Simulation summary

crystal, system, theory, remark, momentum-transfer cross section (at 100 eV) [Å²], momentum-transfer cross section (at 300 eV) [Å²], momentum-transfer cross section (at 1000 eV) [Å²], momentum-transfer cross section (at 3000 eV) [Å²]
an isolated pair of neutral Hf and Hg atoms, "lowest electronic state found, classical scattering by the repulsive part of the potential, by centre-of-mass energy", scalar-relativistic ωB97M-V, not checked against measurements, 5.66, 3.71, 2.21, 1.30